Simulation summary

formula	space group	case	method	remark	result
cubic YMgCu4	F-43m	crystal structure from r2SCAN	r²SCAN with spin–orbit coupling + Boltzmann transport with a constant mean free path	the same calculation in r2SCAN missed its lab check	ordinary low-field Hall coefficient R_H at 295 K (negative for electrons) -0.779 ×10⁻¹⁰ m³/C
isolated system of one neutral lithium atom and one neutral cobalt atom	-	most stable electronic state found	scalar-relativistic r²SCAN	-	energy difference ΔE between the second-lowest and lowest electronic configurations found at a separation of 1.6 Å 0.39 eV; energy difference ΔE between the second-lowest and lowest electronic configurations found at a separation of 1.8 Å 0.21 eV; energy difference ΔE between the second-lowest and lowest electronic configurations found at a separation of 2 Å 0.12 eV
XeF2 adsorbed on bare Pt(111)	-	coverage 0.94 per nm², intact	r²SCAN+rVV10	a lower site may have been missed; at best metastable, as a reacted form is lower in r2SCAN+rVV10	energy cost of deforming the surface to its adsorbed geometry 0.01 eV; deformation energy of the adsorbate 0.04 eV; interaction energy between the deformed adsorbate and the deformed surface -0.55 eV; non-local van der Waals contribution to the adsorption energy -0.28 eV; ΔE_ZPE on adsorption 0.00 eV; maximum harmonic frequency of the adsorbate 509 cm-1
the gas-phase dissociation WF5(SH)⁺ → WF4(SH)⁺ + F	-	-	ωB97M-V//ωB97X-D3(BJ)	not checked against measurements	0 K dissociation energy 3.02 eV
hydroxyl-covered (0001) face of alpha-Al2O3 bearing 15.3 bridged OH groups per square nanometre	-	Cl atom (in Cl2Hf; bonded to Hf) of the adsorbed product of the step O-H* + O-HfCl3* → (O)2HfCl2* + HCl (earlier: HfCl4 binds at O-H and loses Cl as HCl), adsorption density 0.73 nm⁻²	r²SCAN ΔSCF on r²SCAN+rVV10 geometries	its lab check passed, but had no case like this; the product may have lower forms	Cl 2p3/2 binding energy (referenced to the vacuum level of the adsorbate-free surface, calibrated to one measured line) 202.35 eV
W on Te's site in free-standing monolayer 2H-WTe2	-	-	HSE06	not checked against measurements	formation energy when neutral (from bcc W and solid Te) 4.88 eV; neutral defect formation energy (W-rich) 4.68 eV; neutral defect formation energy (Te-rich) 5.27 eV
gaseous Mo(C2H4)(CO)5	-	name: pentacarbonyl(ethylene)molybdenum	ωB97M-V//ωB97X-D3(BJ)	-	Mo 4d character of the orbital vacated on vertical ionization 67 %; O 2p character of the orbital vacated on vertical ionization 17 %; C 2p character of the orbital vacated on vertical ionization 13 %; r_rms of the orbital vacated on vertical ionisation 1.8 Å
the gas-phase reaction ZnMe(nBu) → ZnMe + nBu	-	-	a collision-limit estimate on r²SCAN-D4//PBE0-D3(BJ)	not checked against measurements	log10(k∞,max/s⁻¹) at 200 °C -10.6; log10(k∞,max/s⁻¹) at 300 °C -5.5; log10(k∞,max/s⁻¹) at 400 °C -1.9
amorphous Si52N56H16 (a model of Si-rich SiN:H at 13 at.% H concentration)	-	reaction Si-N + H2 → Si-H + H-N of one molecule with one Si-N bond, at one 1.79 Å bond picked for a low transition state, with the attacked Si bonded to 2 N and 2 Si, and the leaving N to 3 Si at angles of 112° and 115° to the bond, at the transition state	r²SCAN+rVV10	the glass is a bond-switching model; the attacked bond doesn't fully break	Bader charge on Si at the site of attack 1.45 e; q_Bader(leaving N) -2.12 e; q_Bader(attacking H of the molecule) -0.45 e; AIM charge on the hydrogen atom being transferred 0.33 e
relaxed-Si0.25Ge0.75(001)/SiO2 heterostructure	-	model's 5 Si atoms bonded to two Si, one Ge and one O in the Si0.25Ge0.75 in a stack	PBEsol on HSE06 geometries	atoms' shifts narrowly missed their lab check; one small model of the interface; the alloy is an ordered stand-in; the frozen core made Si's shifts 12% too large in test molecules	mean initial-state Si 2p BE shift vs. the mean line inside the Si0.25Ge0.75 0.38 eV; minimum Si 2p binding-energy shift in the initial-state approximation, referenced to the mean line inside the Si0.25Ge0.75 0.32 eV; highest initial-state Si 2p binding-energy shift ΔE_B, measured from the mean peak position inside the Si0.25Ge0.75 0.52 eV
Si-face 4H-SiC(0001) with 1 ML of H in on-top sites	-	Ru atom (in H3O4Ru; bonded to 4 O, and to 2 Si and C of the surface) of reacted RuO4 (split into ORu (on C and Si) and 3 × OH (with H from the slab, on Si)), adsorption density 1.02 nm⁻²	r²SCAN ΔSCF on r²SCAN+rVV10 geometries	not checked against measurements; other products may be lower; less sure for a transition metal in a compound	Ru 3d5/2 binding energy shift relative to Ru bonded to 4 O in gas-phase RuO4 -9.75 eV; ΔBE_initial(Ru 3d5/2) vs. Ru bonded to 4 O in RuO4(g) -7.21 eV; final-state term of ΔBE(Ru 3d5/2) vs. gas-phase RuO4 (reference Ru bonded to 4 O) -2.54 eV
gas-phase reaction RhI2 → RhI + I	-	-	ωB97M(2)//PBE0-D3(BJ)	not checked against measurements; a ground state's spin is unsure; spin-orbit coupling is treated only roughly	bond dissociation enthalpy, ΔH_298 193.9 kJ mol⁻¹
SiH(NMe2)3 adsorbed on amorphous SiO2 with 4.1 Si-CH3 per nm²	-	coverage 0.69 per nm², intact	r²SCAN+rVV10	one small patch, and a learned potential made the glass	energy cost of deforming the surface to its adsorbed geometry 0.01 eV; deformation energy of the adsorbate 0.02 eV; interaction energy between the deformed adsorbate and the deformed surface -0.69 eV; non-local van der Waals contribution to the adsorption energy -0.48 eV
reaction CH2CHCH(CH2)O* + O* → CH2CH(O)CHCH* + OH* on the Ir(111) surface	-	-	r²SCAN+rVV10//rev-vdW-DF2	not checked against measurements	surface reaction energy ΔE, each adsorbate in its own cell 0.23 eV
amorphous In-Ga-Zn-O (In:Ga:Zn = 1:1:4)	-	Zn atom (neighbours O at 1.91, 1.93, 2.06, 2.24 and 2.25 Å; nearest metal Ga at 2.87 Å; 2.76 Å from the defect) at interstitial H (charge +1; as a hydroxyl; nearest metals Zn at 2.3 Å, Ga at 2.4 Å, Ga at 2.7 Å, Zn at 2.8 Å and Zn at 3.2 Å)	r2SCAN	such values missed their lab check; a learned potential made the glass; includes a lasting rearrangement of the glass	⁶⁷Zn quadrupole coupling constant (C_Q) -31.0 MHz; EFG asymmetry parameter η 0.42
an O vacancy near the interface of amorphous Al2O3 on amorphous InGaZnO4	-	2.5 Å into the amorphous InGaZnO4 from interface 2	HISS	one site in one model; shallow levels aren't counted; a nearby site is lower; a lower state of another sort isn't counted; a lower structure may be missing	equilibrium trap charge state with E_F at E_v of a-InGaZnO4 2 e; defect charge state with the Fermi level at the conduction band edge of amorphous InGaZnO4 0.00 e
hexagonal pentatitanium trisilicide	P63/mcm	vacancy-mediated Cu diffusion, Ti sublattice, paired with V_Ti, rich limits at the elemental references or the onset of spontaneous vacancy formation, other compounds not considered	RPBE on r²SCAN geometries	the same calculation in r2SCAN missed its lab check; diffusion in real samples may be far faster	activation energy for diffusion including vacancy formation in the titanium-rich limit 4.87 eV; activation energy for diffusion including vacancy formation in the silicon-rich limit 3.67 eV
zinc-blende SiGe	F-43m	interstitial C, an ordered alloy, charge +1, spin 1/2, about C2v symmetry, nucleus: Si with 4 Ge at 2.39 to 2.40 Å, 9.17 Å from the atom with the most spin, mean of 4 alike	DD-PBE0 on HSE06 geometries	sensitive to the k-mesh	spin density integrated over the atom's Voronoi cell 0.004 electrons
an isolated pair of neutral Nb and Pt atoms	-	lowest electronic state found, relative to the separate atoms	scalar-relativistic PBE0	not checked against measurements; lacks spin-orbit coupling, which matters here	two-body interaction energy at 1.8 Å separation -0.353 eV; two-body interaction energy at 2 Å separation -3.468 eV
individual Ru atom on a free-standing 1H-WS2 monolayer in which O occupies one S site of the upper S plane	-	-	HSE06+rVV10 on r²SCAN+rVV10 geometries	not checked against measurements; assumes that the spin changes freely	permeation barrier through the sheet from the upper side, relative to the adsorption site where the atom lands 3.40 eV; penetration barrier from below, relative to the landing site 3.72 eV
Mg substituted for Cu at the (211) twin boundary of θ-phase CuAl2	-	one Cu atom replaced by solute per 0.74 nm² of GB, 2.8 Å from the boundary plane	r2SCAN	not checked against measurements; a lower, rearranged form isn't counted	energy of the segregated solute minus that of the solute on a substitutional site in bulk CuAl2 0.09 eV
otherwise H-terminated Si(110)	-	reaction AsH2C(CH3)3(g) → AsHC(CH3)3* + H* (dissociative adsorption) at two bonded surface atoms (bare Si and bare Si), in-plane supercell area 1.25 nm²	transition-state theory on HSE06-D3(BJ)//r²SCAN+rVV10	r2SCAN+rVV10 missed its lab check on barriers	common logarithm of the rate constant in s⁻¹ for the adsorbed reactant to cross the barrier at 400 °C 8.8; common logarithm of the rate constant in s⁻¹ for the adsorbed reactant to cross the barrier at 600 °C 9.8; common logarithm of the rate constant in s⁻¹ for the adsorbed reactant to cross the barrier at 800 °C 10.4; common logarithm of the rate constant in s⁻¹ for the adsorbed reactant to cross the barrier at 1000 °C 10.9
reaction AlH(CH3)2Cl* + Ir(CO)3* → Al(CH3)2Cl* + IrH(CO)3* on the Al/Ir-terminated IrAl(110) surface	-	-	r²SCAN+rVV10//rev-vdW-DF2	the same calculation in rev-vdW-DF2 missed its lab check; a bond is so stretched that an adsorbate may be little more than its pieces	activation barrier with respect to the separately adsorbed reactants 1.13 eV
second intermediate in the aqueous cleavage of the Si-N bond of Si(NH2)3-NHSi(NH2)3 (a cluster model of silicon nitride) by F⁻	-	3 further explicit waters, etchant at 1 mol/L, associative path; at this point: adduct	B3LYP-D4/C-PCM	-	Si(central)–N(leaving) bond length 2.038 Å; new-bond length d(Si–F) 1.736 Å; angle between the newly bound group and the leaving group at the reaction center 179 deg
TiO2 in its rutile form	-	C2/c film, (111) orientation, in-plane lattice interpolated 50% from unstrained toward MoO2	r²SCAN+rVV10	not checked against measurements	average distance from Ti to its bonded neighbors 1.951 Å; minimum first-shell bond length R_min of Ti 1.858 Å; Ti effective coordination number 5.7; largest titanium shift from the ideal position 0.16 Å; largest oxygen shift from the ideal position 0.01 Å
ScAl	Pm-3m	0.2 at.% excess Al	RPBE + transition-state theory with r²SCAN vibrations	the same calculation in r2SCAN missed its lab check on diffusion in compounds; a lower path may exist	Arrhenius activation energy of the Sc net-transport diffusion coefficient (not the tracer one) at 300 °C 1.42 eV; log10 D_Sc (cm²/s) at 100 °C, net transport, not tracer -22.5; log10 D_Sc (cm²/s) at 300 °C, net transport, not tracer -16.0; log10 D_Sc (cm²/s) at 400 °C, net transport, not tracer -14.1
isolated system of one neutral titanium atom and one neutral ruthenium atom	-	lowest state identified, atoms colliding head-on, vs. initial relative kinetic energy	scalar-relativistic CCSD(T)	not checked against measurements; less sure, as one determinant describes the pair poorly	distance of closest approach r_0 at E = 1 eV 1.470 Å; distance of closest approach r_0 at E = 3 eV 1.432 Å; distance of closest approach r_0 at E = 10 eV 1.341 Å
the gas-phase reaction ZnH2 + HF → ZnHF + H2	-	-	PBE0-D3(BJ)	-	imaginary frequency of the transition state (absolute value) 985 cm-1; breaking F-H bond length in the transition state 1.216 Å; breaking Zn-H bond length in the transition state 1.750 Å; r_TS(H-H, forming) 0.993 Å; Zn···F separation in the TS structure for the nascent bond 2.011 Å
amorphous In-Ga-Zn-O (In:Ga:Zn = 1:2:1)	-	O atom (bonded to 2 In and 2 Ga; to 1 In and 2 Ga without the defect; 3.54 Å from the defect) at interstitial H (charge -1; as a hydroxyl; nearest metals Ga at 2.3 Å, In at 2.4 Å, Ga at 2.6 Å, Zn at 2.6 Å and In at 2.6 Å)	HSE06 on r²SCAN geometries	such values missed their lab check; a learned potential made the glass; metals trap two of the electrons, and in HSE06 such forms are almost never as stable as charge +1; includes a lasting rearrangement of the glass	¹⁷O quadrupole coupling C_Q (eQV_zz/h) -3.67 MHz
reactant complex of the gas-phase protolysis WH2Cp2 + CH3OH → WH(CH3O)Cp2 + H2	-	spin-zero state	ωB97X-D3(BJ)	-	hydrogen–hydrogen distance for the bond formed by the reaction 1.91 Å; MBO(H–H) for the bond made in the reaction 0.02
Hf0.5Zr0.5O2 in the tetragonal P42/nmc structure with La replacing 12.5% of the cations, charge-balanced by vacancies on 3.12% of the O sites	-	fully relaxed Hf14Zr14La4O62 supercell, one special quasi-random structure	r²SCAN+rVV10	the tetragonal cell is distorted, and is tetragonal only on average	mean atomic charge of La from Bader analysis 2.15 e; mean atomic charge of Hf from Bader analysis 2.73 e; mean atomic charge of Zr from Bader analysis 2.69 e; mean atomic charge of O from Bader analysis -1.36 e
reaction RuCp2(g) + 10 HCOOH(g) → Ru(s) + 20 CO(g) + 15 H2(g)	-	-	optB88-vdW//rev-vdW-DF2	this method missed its lab check, putting depositions too far uphill	reaction energy (electronic) 21.60 eV; reaction free energy at 200 °C with each gas at 1 bar 1.56 eV; reaction free energy at 300 °C with each gas at 1 bar -1.80 eV; reaction free energy at 400 °C with each gas at 1 bar -5.17 eV